According to HSE06, C on Si's site with added H near the interface of nitrided SiO2 on the polar faces of 4H-SiC (0.7 Å into 4H-SiC from interface 1, Si face (0001) of 4H-SiC against nitrided SiO2) (remark: one site in one model; the passivant doesn't stay bonded at the defect; this method missed its lab check) has a C-13 Fermi-contact coupling constant of the atom with the highest spin density, charge state 0 of 120.9 MHz.